RPBE gives copper at the Σ11 (113)[1-10] symmetric tilt boundary of body-centered cubic Mo (0.99 nm² per solute atom) (remark: the same calculation in r2SCAN missed its lab check) a segregation energy from a substitutional site in bulk Mo (negative if bound) (most stable site) of -0.87 eV.